Simulation summary

Calculations on As2TeSeCl2 (P-1, triclinic) with PET-OMat-S+D3(BJ) (machine-learned potential) yield a K0 of 23 GPa.
Calculations on calcium chloride iodide (C2/m, monoclinic) with rVV10 yield an average electron effective mass of 0.86 m_0.
With PBEsol+SOC, we obtain for Pd3NiZn2 (P4/mmm, tetragonal) a magnetization M of 0.11 μB/atom.
Calculations on Zn4In3HgAl4 (I4mm) with r²SCAN+D3(BJ) (remark: doubtful) yield a N(E) within ~0.4 eV of EF of 0.293 states/eV per atom.
With HSE, we obtain for CaGa2Si2 (P-3m1, trigonal) (remark: without LO-TO splitting) a highest-frequency Γ mode without LO–TO splitting of 330 cm^-1.
Calculations on CaMgAgAu (Cm, monoclinic) with LDA (remark: doubtful: it includes the strain energy of another functional's geometry) yield an energy of mixing ΔE_mix (reference states: CaMgAu2 and CaMgAg2, both in space group R-3m) of -14.40 meV atom⁻¹.
Calculations on La2CuAgPt4Zn4 (P2/m) with r²SCAN yield a mass density of 11.50 g/cm3, an average distance from each atom to its closest neighbor of 2.651 Å, a cell length a of 5.452 Å, a unit-cell parameter b of 8.131 Å, a cell length c of 5.515 Å and a conventional unit-cell parameter β of 118.3 degrees.
With GGA-PBEsol, we obtain for MgHfIrIn (F-43m, cubic) an atomic volume of 17.9 Å^3/atom.
Calculations on CaPt2SiGe (I4mm) with HISS yield a calculated energy gap of 0.00 eV.
Calculations on Sc2NiAg (Fm-3m) with RPA@r²SCAN yield an enthalpy of formation of -0.32 eV per atom.
Calculations on Rb3KI4 (Cmmm, orthorhombic) with r²SCAN+D3(BJ)-ATM yield a static relative permittivity of 4.8.
Calculations on L12 Fe3Pt (Pm-3m) (+2.4% biaxial strain in the (110) plane, other dimensions held) with MACE-MPA-0 (machine-learned potential) yield an elastic strain energy of 17.36 meV atom⁻¹ and an average in-plane stress (σxx + σyy)/2 (tensile > 0) of 8.579 GPa.
With GGA-PBEsol, we obtain for Mg3Mn3Se4Te2 (P3m1, trigonal) (remark: not the ground state) a magnetization M of 1.23 μB/atom.
Calculations on Rb2LuInI6 (Fm-3m, cubic) with r²SCAN+D4 yield a hole eff. mass (directional harmonic avg.) of 0.482 m_0 and a highest phonon frequency at q = 0 for the cell used in the calculation of 132.6 cm^-1.
Calculations on LiLuNiSn (F-43m, cubic) with LDA (remark: without LO-TO splitting) yield a highest-frequency Γ mode without LO–TO splitting of 392 cm^-1.
With DD-r²SCANH, we obtain for Ba5P4 (Cmce, orthorhombic) (-1.5% biaxial strain in the (001) plane) a calculated energy gap of 1.74 eV.
With PBE0, we obtain for Be2Hg4TeSe5 (Cm, monoclinic) (-4.5% biaxial strain in the (001) plane, other dimensions held) a calculated energy gap of 1.84 eV.
With BEEF-vdW, we obtain for TaTiRu6 (P4/mmm, tetragonal) a N(E) within ~0.2 eV of EF of 1.260 states/eV per atom.
Calculations on BaCuGa2 (R-3m, rhombohedral) with GGA-PBEsol yield a (ρλ)_avg over directions of 12.08 10⁻¹⁶ Ω m², a basal-plane ρλ of 10.62 10⁻¹⁶ Ω m², a ρλ figure of merit for c-axis transport of 16.66 10⁻¹⁶ Ω m², a Poisson's ratio (Voigt–Reuss–Hill average) of 0.274, a polycrystalline longitudinal sound velocity of 3.818 km/s and an aggregate shear-wave velocity VS of 2.129 km/s.
With PET-OMAD-S (machine-learned potential), we obtain for Ag2GeS3 (Cc, monoclinic) (+1% biaxial strain in the (010) plane, other dimensions held) a lowest zone-center optical phonon frequency (negative if imaginary) of 30.97 cm^-1.
Calculations on Sr2MgCu (P4mm, tetragonal) (on the lattice of Sr2MgAg) with HSE yield a N(E) within ~0.2 eV of EF of 0.360 states/eV per atom.
With r²SCAN, we obtain for Na2YScSe4 (P2/m) a hole eff. mass (directional harmonic avg.) of 0.439 m_0.
With SCAN+rVV10, we obtain for AgMg2InO4 (I-42m) an average electron effective mass of 0.25 m_0.
Calculations on LaYGa2 (Amm2, orthorhombic) with SevenNet-l3i5 (machine-learned potential) yield a G_VRH of 17.00 GPa, a Hill-averaged Young's modulus of 46.13 GPa, a Poisson's ratio (Voigt–Reuss–Hill average) of 0.357, a polycrystalline longitudinal sound velocity of 3.623 km/s, an aggregate shear-wave velocity VS of 1.710 km/s and a ΘD (elastic) of 192.8 K.
With r²SCAN, we obtain for germanous oxide (P213, cubic) an atomic volume of 14.4 Å^3/atom.
Calculations on CaCuTeF (P4/nmm, tetragonal) (-1.5% biaxial strain in the (001) plane) with PBEsol+SOC yield a calculated energy gap of 1.51 eV.
Calculations on MgGeP2O8 (C2/m, monoclinic) (-2% uniaxial strain along [001]) with r²SCAN yield an elastic strain energy of 1.636 meV atom⁻¹ and a uniaxial tensile stress (negative in compression) of -2.550 GPa.
Calculations on BaHfSb2O8 (C2/m, monoclinic) with MACE-MPA-0 (machine-learned potential) yield a K0 of 41 GPa.
Calculations on HfTiIn (P4/nmm, tetragonal) with GGA-PBEsol yield a calculated energy gap of 0.00 eV.
Calculations on MgSi2O5 (Cmcm, orthorhombic) with rigid-ion Morse (force field) (remark: doubtful: it relaxed to a cell whose proportions differ from the given one's by over 8%) yield a K0 of 151 GPa.
When Si0.4Ge0.6 (alloy, amorphous) is measured, the optical gap is 1.53 eV (film, hydrogenated (about 10 at.% H), E04 gap (absorption 10^4 cm-1), photothermal deflection spectroscopy). With HISS+SOC, we obtain for Si2Ge3 (Imma, orthorhombic) a calculated energy gap of 1.19 eV.
Calculations on YGaAs2 (P-4m2, tetragonal) with PET-MAD-S 1.6 (machine-learned potential) (remark: doubtful: the cell is unstable against strain in DFT) yield a single-crystal elastic constant C11 of 84.85 GPa, a single-crystal elastic constant C12 of 23.78 GPa, a single-crystal elastic constant C13 of 46.78 GPa, a single-crystal elastic constant C33 of 92.70 GPa and a single-crystal elastic constant C44 of -30.96 GPa.